r2SCAN+rVV10 run on NaCaPaS4 (Imma) finished: hole effective mass along the a axis = 1.0 m_0, hole effective mass along [010] = 2.1 m_0, c-axis hole mass mh,c = 2.7 m_0
DFT (r2SCAN) run on Cs2AgH3 (C2/c) finished: effective mass of holes at an angle of 5° to [101] = 1.4 m_0, hole effective mass along [010] = 3.2 m_0, effective mass of holes at an angle of 13° to [10−1] = 4.5 m_0
DFT (r2SCAN) run on DyPtF7 (P21/c) finished: hole eff. mass (11° from bc-plane normal) = 4.9 m_0, hole effective mass along [010] = 9.5 m_0, hole effective mass at 11° from the c axis = 12 m_0
DFT (r2SCAN) run on SrMoON2 (P21/c) finished: effective hole mass along a direction tilted 6° from the normal to the a–b plane = 0.91 m_0, hole effective mass along [010] = 1.2 m_0, hole band mass in a direction inclined at 6° to [100] = 2.4 m_0
DFT (r2SCAN) run on Na2CuMgCl5 (Cmc21) finished: hole effective mass along the a axis = 3.3 m_0, c-axis hole mass mh,c = 6.9 m_0
r2SCAN+rVV10 run on KIBr6 (P1) finished: effective mass of holes at an angle of 24° to [110] = 1.1 m_0, effective mass of holes at an angle of 9° to [1−10] = 1.6 m_0, effective hole mass along a direction tilted 2° from the normal to the a–b plane = 23 m_0
r2SCAN+rVV10 run on Tl2SiSe2S (C2/m) finished: hole effective mass along [010] = 0.31 m_0, hole effective mass at 5° from the c axis = 1.2 m_0, hole eff. mass (5° from bc-plane normal) = 2.6 m_0
DFT (r2SCAN) run on Li3AuO3 (P42/mnm) finished: hole effective mass mh* in the (001) plane = 1.4 m_0, c-axis hole mass mh,c = 14 m_0
r2SCAN+rVV10 run on C18H16ClN2OP (P-1) finished: effective mass of holes at an angle of 9° to [110] = 4.8 m_0, effective hole mass along a direction tilted 16° from the normal to the a–b plane = 23 m_0
r2SCAN+rVV10 run on C13H21NaO4 (P1) finished: hole band mass in a direction inclined at 6° to [100] = 18 m_0, hole effective mass at 7° from the normal to the ac plane = 26 m_0
DFT (r2SCAN) run on YBiGeO5 (Pbca) finished: hole effective mass along [010] = 4.1 m_0, hole effective mass along the a axis = 5.6 m_0, c-axis hole mass mh,c = 6.0 m_0
r2SCAN+rVV10 run on Li3ErY2Te6 (C2/m) finished: effective hole mass along the ab-plane normal = 0.34 m_0, hole effective mass along [010] = 0.93 m_0, hole effective mass along the a axis = 0.95 m_0